Computed values

Compound & Space group & Case & Theory & Remark & Result & measured \\
\hline
Nd₅AgTe₄ & Immm, orthorhombic & - & r²SCAN+rVV10 & 4f moments left out & total magnetic moment per atom 0.00 μB/atom & - \\
KBaPS4 & Pnma & - & DFT-HSE06 & - & calculated band gap 3.30 eV & - \\
Sc₂In₂S & R3̄m, rhombohedral & - & DFT-r2SCAN & - & total magnetic moment per atom 0.00 μB/atom & - \\
CuGaSeS & I2₁2₁2₁, orthorhombic & - & DFT-r2SCAN & - & total magnetic moment per atom 0.00 μB/atom & - \\
Y₂Zr₂O₇ & Fd3̄m, cubic & - & DFT-HSE06 & - & calculated Eg^dir 4.46 eV & - \\
SrV₄O₁₀ & P1̄, triclinic & - & DFT-HSE06 & - & calculated band gap 2.01 eV & - \\
Y₁₇MnZr₆O₃₆ & P1, triclinic & - & DFT-r2SCAN & - & density ρ 5.19 g/cm³; E_hull (compound itself excluded from the hull) 100 meV/atom; E_coh 7.14 eV/atom & - \\
YScSe₃ & Cmcm, orthorhombic & - & r²SCANh & - & calculated Eg^dir 1.51 eV; density ρ 5.21 g/cm³; E_hull (compound itself excluded from the hull) 24 meV/atom & - \\
Pd₄Cu₃Sb & P4/mmm, tetragonal & (312) face & r²SCAN+rVV10 & - & specific surface energy 1.69 J/m² & - \\
IrGa₃ & P4₂/mnm, tetragonal & - & DFT-r2SCAN & - & density ρ 9.49 g/cm³; E_hull (compound itself excluded from the hull) 31 meV/atom; E_coh 4.29 eV/atom & - \\
Zr₂Si & I4/mcm, tetragonal & point defect Clᵢ & DFT-r2SCAN & - & Cl binding energy (one added atom) -1.28 eV; effective volume of one added chlorine atom 20.1 Å3; change in total magnetization of the cell upon insertion of one Cl atom 0.00 Bohr magnetons & - \\
TiSe₃ & P2₁/m, monoclinic & - & rev-vdW-DF2 & - & total magnetic moment per atom 0.00 μB/atom & - \\
Rb2MgO2 & Ibam & - & DFT-r2SCAN & - & total magnetic moment per atom 0.00 μB/atom & - \\
Tc₃NiP₄ & Pm, monoclinic & - & DFT-r2SCAN & - & heat of formation -0.63 eV/atom & - \\
YSeCl & Pmmn, orthorhombic & - & DFT-r2SCAN & - & density ρ 3.78 g/cm³; E_hull (compound itself excluded from the hull) -1 meV/atom; E_coh 5.04 eV/atom & - \\
FeWN₂ & P6₃/mmc, hexagonal & double counting: following, kelvin: 600 & PBEsol+DMFT at 600 K, paramagnetic & - & calculated paramagnetic-phase band gap from dynamical mean-field theory 0.4 eV; largest dynamically screened local magnetic moment along a single axis in the paramagnetic phase (DMFT) 3.70 Bohr magnetons; largest equal-time local moment along one axis in DMFT 3.75 Bohr magnetons & - \\
Zr₂InN MAX phase & - & - & DFT-r2SCAN & - & αV/3 at 300 K (r2SCAN, full QHA) 8.5 ×10⁻⁶ K⁻¹; percentage of the positive CTE contribution offset by negative-Grüneisen modes at 300 K (r2SCAN) 0.00 % & - \\
PrTi₆As₇O₂₄ & P1, triclinic & (101) face & DFT-r2SCAN & - & specific surface energy 0.82 J/m² & - \\
Cs₂PbTe₃ & Pnma, orthorhombic & - & r²SCAN+rVV10 & - & heat of formation -0.85 eV/atom & - \\
Na2SnO3 & Cmcm & no spin & r²SCAN+rVV10 & - & mean atomic volume 14.5 A^3/atom & - \\
hcp Pt & P63/mmc & (0001) surface & DFT-r2SCAN & - & work function φ 5.82 eV & Pt (Fm-3m): work function 5.7 eV \\
ordered Ta₀.₅Nb₀.₅O₂ & C2/m, monoclinic & - & DFT-r2SCAN & - & mean atomic volume 11.6 A^3/atom & - \\
Bi₂InS₄Cl & C2/m, monoclinic & - & r²SCAN+rVV10 & - & density ρ 6.23 g/cm³; E_hull (compound itself excluded from the hull) -17 meV/atom; E_coh 3.39 eV/atom & - \\
PtGe64 & R-3m & - & r²SCAN+rVV10 & - & total magnetic moment per atom 0.00 μB/atom & - \\